c-sodium tetraselenophosphate by r2SCAN → valence-band separation E_v1 − E_v2 0.00 eV